amorphous Ga-Zn-O with Ga:Zn = 2:1, O atom (neighbours Ga at 1.84 Å (which has 4 O), Ga at 1.87 Å (5 O), Zn at 2.08 Å (4 O), Zn at 2.17 Å (5 O); 2.47 Å from the defect) at an O vacancy (charge +2; the missing O was bonded to 3 Ga; nearest metals Ga at 2.4 Å, Ga at 2.5 Å, Ga at 2.6 Å, Ga at 2.8 Å and Zn at 3.0 Å) by LAK with a full core hole on r2SCAN geometries (remark: such values missed their lab check; a learned potential made the glass; includes a lasting rearrangement of the glass) → O K-edge absorption onset shift relative to the same atom without the defect 0.20 eV, shift in the center of gravity of the O K-edge absorption relative to the same atom without the defect -0.20 eV
bare InN(11-20), reaction GeH4(g) → GeH3* + H* (dissociative adsorption; GeH3 goes to the N atom and H to the In atom) at two bonded surface atoms (bare In and bare N), surface cell area 1.40 nm² by HSE06-D3(BJ)//r2SCAN+rVV10 (remark: r2SCAN+rVV10 missed its lab check on barriers) → Ea (relative to the adsorbed state) 0.57 eV, transition-state energy relative to the separated reactants -0.03 eV, activation energy of the reverse reaction 1.68 eV, overall reaction barrier, maximum energy rise from any state to a subsequent state 0.57 eV
isolated slab with 6 metal-atom layers built from bulk ferroelectric Pca21 Hf0.5Zr0.5O2 in the (111) orientation, P ∥ c, Hf/Zr layer-ordered, 1×2 supercell, passivated by 2 OH⁻ on the +P face and 2 H⁺ on the −P face, 2 Y_Hf + 1 V_O per 91 Å², dopants in the top cation layer of the +P face by r2SCAN on r2SCAN+rVV10 geometries (remark: the same calculation in r2SCAN+rVV10 missed its lab check; includes a lasting rearrangement of the host) → E_seg(Y) relative to the slab's central layers (negative means segregation is preferred) -1.692 eV per Y
adsorbate-free Cu (111) facet, C atom (bonded to N and 3 C; one of 2 alike) of intact adsorbed W(NtBu)2(NMe2)2, areal coverage of 0.67 per square nanometer by RPBE ΔSCF on r2SCAN+rVV10 geometries (remark: not checked against measurements) → core-level C 1s binding-energy shift (relative to C bonded to N and 3 C in gaseous W(NtBu)2(NMe2)2, after adding the adsorbate-free surface's work function) -0.06 eV
non-crystalline Al2O3 layer over a non-crystalline InGa3Zn2O8 underlayer, Al atom (bonded to 4 O at 1.76 to 2.02 Å and 1 S at 2.26 Å; bonded to the added S; 0.1 Å into the amorphous InGa3Zn2O8 from the interface) at an O vacancy with added S (charge 0; 0.6 Å into the amorphous Al2O3 from the interface) in a stack by PBEsol ΔSCF on HSE06 geometries (remark: atoms' shifts narrowly missed their lab check; one small model of the interface; includes a wider rearrangement of the stack; the frozen core made Al's shifts 12% off in test molecules; includes this model's interface dipole) → aluminum 2p binding energy minus its average over the interior of the amorphous Al2O3 lacking the defect -0.54 eV, Al 2p binding energy shift due to initial-state effects, relative to the line averaged over the interior of the amorphous Al2O3 before the defect is introduced -0.14 eV, final-state term in ΔEB(Al 2p), taking the interior mean of the defect-free amorphous Al2O3 as zero -0.40 eV
N_O point defect close to the interface of amorphous SiO2 on amorphous InGaZnO4, d_int = 3.0 Å (in a-InGaZnO4, from interface #1) by TASK (remark: one site in one model; a metastable level in HSE06; the glass itself may hold the carrier; the same calculation in HSE06 missed its lab check) → E(0/-1) − EV, with EV of amorphous InGaZnO4 0.94 eV
SnO2 glass, reaction Sn-O + H2O → Sn-OH + H-O of one molecule with one Sn-O bond, single site chosen for a low-energy product: bond length 1.97 Å, Sn under attack with 5 O neighbors, departing O with 2 Sn neighbors and a bond angle of 142° by transition-state theory on r2SCAN+rVV10 (remark: not checked against measurements; a learned potential made the glass; other bonds change too; the attacked bond doesn't fully break; no tunnelling or back reaction) → log10(A/s⁻¹) at 25 °C (ZPE term included in A) 14.1, log10(A/s⁻¹) at 400 °C (ZPE term included in A) 13.4, log10(A/s⁻¹) at 900 °C (ZPE term included in A) 13.2
hydroxylated monoclinic HfO2(-111), with 2.3 terminal OH, 2.3 bridging OH and 2.3 H2O per nm², surface O atom (bonded to 3 Hf, and to Mg of the adsorbate; 1.8 Å below the adsorbate-free surface's top heavy atom) beside the adsorbed product of the step O-H* + MgCp2 → O-Mg(C5H5)* + CpH, coverage 0.76 per nm² by PBEsol ΔSCF on r2SCAN+rVV10 geometries (remark: its lab check passed, but had no case like this; the product may have lower forms) → EB(O 1s) (adsorbate-free surface E_vac = 0, calibrated to one experimental line) 534.77 eV, O 1s CLS relative to the substrate component -0.11 eV
amorphous In-Zn oxide (In:Zn = 1:2), O atom (neighbours Zn at 2.00 Å (which has 4 O), In at 2.12 Å (5 O), In at 2.17 Å (5 O), In at 2.42 Å (6 O); 2.68 Å from the defect) at an O vacancy (charge +2; the missing O was bonded to 2 In and 2 Zn; nearest metals Zn at 2.2 Å, Zn at 2.7 Å, In at 2.8 Å, In at 3.0 Å and Zn at 3.1 Å), 1 eV broadening, energy scale calibrated to ZnO's measured peak by LAK with a full core hole on r2SCAN geometries (remark: such values missed their lab check; a learned potential made the glass) → rising-edge energy at 0.25 Mb in the O K-edge absorption spectrum 530.92 eV, centroid energy of the O K-edge absorption spectrum between 528 and 548 eV 538.39 eV, O K-edge XAS peak position (1st of 3 peaks) 532.2 eV, energy of the 2nd of 3 maxima in the oxygen K-edge X-ray absorption spectrum 535.4 eV, O K-edge absorption peak energy (3rd of 3 peaks) 539.7 eV
Hf0.5Zr0.5O2 on Si(001) with an interfacial SiO2 layer, interstitial H (charge +1; 7.8 Å into the Si from the Si/SiO2 interface at the channel's lower face; nearest its centre are H at 0.0 Å, Si at 1.6 Å and Si at 1.6 Å) in a stack by PBEsol on HSE06 geometries (remark: atoms' shifts narrowly missed their lab check; one small model of the interface) → mean defect-induced chemical shift of the silicon 2p binding energy (initial state, 2 atoms at 1.6 Å from the defect centre) 0.84 eV, mean defect-induced chemical shift of the silicon 2p binding energy (initial state, 3 atoms at 3.0 Å from the defect centre) 0.31 eV, mean defect-induced chemical shift of the silicon 2p binding energy (initial state, 3 atoms at 3.1 Å from the defect centre) 0.32 eV, Si 2p ΔBE due to the defect (initial state, single atom, r = 3.8 Å from the defect centre) 0.26 eV, mean defect-induced chemical shift of the silicon 2p binding energy (initial state, 3 atoms at 3.9 Å from the defect centre) 0.25 eV, mean defect-induced chemical shift of the silicon 2p binding energy (initial state, 3 atoms at 4.0 Å from the defect centre) 0.25 eV
PH3 on clean tetragonal SrTiO3(001) with an outermost SrO layer, molecular adsorption, coverage 0.83 nm⁻² by r2SCAN+rVV10 (remark: the real surface's reconstruction is left out) → deformation energy of the surface 0.01 eV, adsorbate strain energy (distortion/interaction analysis) 0.00 eV, interaction energy between the distorted adsorbate and distorted surface -0.42 eV, nonlocal vdW term of the adsorption energy -0.14 eV, change in zero-point vibrational energy on adsorption 0.06 eV, top harmonic vibrational wavenumber of the adsorbate 2420 cm-1
a-InGaZnO (In:Ga:Zn = 1:3:2), Ga atom (bonded to 4 O; 3.47 Å from the defect) at interstitial H (charge +1; as a hydroxyl; nearest metals Zn at 2.5 Å, Zn at 2.5 Å, In at 2.6 Å, In at 2.7 Å and In at 2.8 Å) by r²SCAN (remark: not checked against measurements; a learned potential made the glass; without the cell's charged background, about 0.2 eV higher per unit of positive charge; with the core hole its sign may differ) → initial-state Ga 1s core-level binding energy shift relative to the Ga average in the defect-free film 0.19 eV, initial-state contribution to the Ga 1s binding energy shift, referenced to the same atom with no defect present 0.08 eV
SiO2 on a 4H-SiC(1-100) substrate, O atom (bonded to 2 Si at 1.60 to 1.61 Å with an angle of 148°; 4.8 Å from the defect's centre; 2.5 Å into the amorphous SiO2 from the interface) at an O vacancy (charge 0; 5.4 Å into the amorphous SiO2 from the interface) in a stack by HSE06 ΔSCF (remark: atoms' shifts narrowly missed their lab check; one small model of the interface) → O 1s core-level shift relative to the same atom in the defect-free structure -0.06 eV
bare α-Al2O3(0001), N atom (in C2H6N; bonded to 2 C, and to Al of the surface) of reacted Ta(NMe2)5 (split into C8H24N4Ta (on Al and O) and C2H6N (on Al)), coverage 0.73 per nm² by PBEsol ΔSCF on r2SCAN+rVV10 geometries (remark: not checked against measurements; other products may be lower) → core-level N 1s binding-energy shift relative to N bonded to 2 C and Ta in gaseous Ta(NMe2)5, a mean over 5 such atoms -0.83 eV
MoF6 adsorbed on the N(CH3)2-precovered Si-terminated Mo3Si(110) surface (3.0 N(CH3)2/nm²), 1.35 nm² surface supercell by rev-vdW-DF2 (remark: the layer rearranges into a higher form than its reference, and a lower one may exist) → shortest interfacial F–Mo bond, adsorbate F to surface Mo 2.14 Å, shortest interfacial F–Si bond, adsorbate F to surface Si 1.81 Å, length of the longest Mo-F bond within the adsorbed species 2.15 Å
α-AlF3(11-20) slab, reaction Al* + 3 F* + 2 Zn(C2H5)2(g) → Al vacancy + AlF(C2H5)2(g) + 2 ZnF(C2H5)(g) at a top Al atom (originally bonded to 5 F), surface unit cell of 1.39 nm² by rev-vdW-DF2//r2SCAN+rVV10 (remark: r2SCAN+rVV10 missed its lab check on which materials etch) → ΔE_rxn per atom removed (overall reaction) 4.80 eV
monoclinic gallia, nearest-neighbor Be_{Ga}–Hf_{Ga} pair, charge +1, spin 1/2, on the Ga site with 4 O at a mean 1.84 Å and the Ga site with 6 O at a mean 2.00 Å, about C1 symmetry, nucleus: O with 1 Be at 1.87 Å and 2 Ga at 2.11 Å, with the most spin by HSE06 → ¹⁷O isotropic hyperfine coupling constant -52.6 MHz, anisotropic ¹⁷O hyperfine coupling constant b (A∥ = a + 2b) -133 MHz, electric quadrupole interaction constant eQV_zz/h of O-17 -14.2 MHz, quadrupolar asymmetry parameter ηQ 0.08, Voronoi spin population of the atom 0.914 electrons, atomic s spin population ρs (PAW sphere) 0.013 electrons
NiI* dissociation to Ni* and I* on the Al-terminated Ni2Al3(10-11) surface by r2SCAN+rVV10//rev-vdW-DF2 (remark: this method puts whole depositions too far uphill) → reaction energy with each species adsorbed separately 0.40 eV
clean anatase TiO2(101) surface, surface Ti atom (bonded to 5 O, and to Cl of the adsorbate; 0.8 Å below the adsorbate-free surface's top heavy atom) beside intact adsorbed SiMe3Cl, areal coverage of 0.86 per square nanometer by PBEsol ΔSCF on r2SCAN+rVV10 geometries (remark: its lab check passed, but had no case like this; at best metastable, as a reacted form is lower; less sure for a transition metal in a compound) → Ti 2p3/2 CLS relative to the substrate component -0.06 eV
diamond cubic elemental silicon, nearest-neighbor Pt_{Si}–F_{i} pair, overall spin moment 1 μB when the defect charge is 0, 0 μB when it is -1, metastable arrangement when it is -1 by HISS (remark: such values missed their lab check) → photoluminescence linewidth at 0 K for recombination of a valence-band hole with the defect in charge state -1 0.13 eV
h-BN (space group P63/mmc), Al on B's site next to Al on B's site, at the measured lattice, charge +1, spin 1/2, about C2 symmetry, nucleus: B with 3 N at 1.43 to 1.45 Å, 3.7 Å from the atom with the most spin, mean of 2 alike by HSE06 → CQ(¹¹B) 3.75 MHz, quadrupolar asymmetry parameter ηQ 0.02, Voronoi spin population of the atom 0.001 electrons
pristine monoclinic WO3(001) slab after adding 1.8 HF per nm² as adsorbate, reaction HF(g) → HF(surface, split or whole), surface unit cell of 1.08 nm² by rev-vdW-DF2//r2SCAN+rVV10 (remark: not checked against measurements) → integral reaction energy at this coverage, averaged from zero coverage -0.87 eV, average reaction energy from 0.9 per nm² to this coverage -1.03 eV
gaseous RhCp(py), name: (cyclopentadienyl)(pyridine)rhodium by binary-encounter-Bethe (BEB) theory on G0W0 levels//ωB97X-D3(BJ) (remark: not checked against measurements) → maximum total electron-impact ionization cross section 33.3 Å², electron energy at the ionization cross section maximum 73 eV
rhombohedral barium titanium oxide, point defect Si_{O} by r²SCAN → minimum Si–O interatomic distance in charge state +6 1.67 Å, off-center displacement of Si (charge state +6) 1.97 Å, minimum Si–O interatomic distance in charge state +4 1.63 Å, off-center displacement of Si (charge state +4) 1.13 Å, minimum Si–O interatomic distance in charge state +2 1.72 Å, off-center displacement of Si (charge state +2) 1.02 Å